DFT results

interstitially incorporated Ni in amorphous MgAl$_{2}$O$_{4}$ (charge +1, mean over cells' lowest sites) was studied in r2SCAN meta-GGA (remark: this method missed its lab check; a learned potential made the glass), where its distance from Ni to its nearest neighbor equals 2.00 Å.
an extra Ni atom in amorphous SiOₓ with x = 1.5 (charge +1, mean over cells' lowest sites) was studied in r2SCAN meta-GGA (remark: this method missed its lab check; the glass is a bond-switching model), where its distance from Ni to its nearest neighbor equals 2.06 Å.